Crystal & Space group & Case & Theory & Remark & ω_max(Γ) [cm^-1] \\
\hline
Nb4SbAsBi2 & Pc, no. 7 & - & PET-OMat-S (machine-learned potential) & without LO-TO splitting & 247 \\
Si2GeSn & Pmm2 & +3% biaxial strain in the (001) plane & PET-MAD-S 1.6 (machine-learned potential) & without LO-TO splitting & 427 \\
ordered Hf0.75Ti0.25S2 & P-4m2, no. 115 & - & MACE-MPA-0+D3(BJ) (machine-learned potential) & without LO-TO splitting & 355 \\
Li2CdSn & Fm-3m, no. 225 & - & PBEsol & without LO-TO splitting & 311 \\
InH2F & P4/mmm & - & PW91 & without LO-TO splitting & 1575 \\
K2NiF4-type Ba2ZrS4 & - & biaxial ε∥ = +1%, (001) plane & PBEsol & without LO-TO splitting & 345 \\
SnSiO3 & Amm2, no. 38 & - & LDA & without LO-TO splitting & 726 \\
yttrium platinum bismuthide (YPtBi) & F-43m, no. 216 & +1.6% strain along [001], no Poisson relaxation & MACE-MPA-0+D3(BJ) (machine-learned potential) & without LO-TO splitting & 152 \\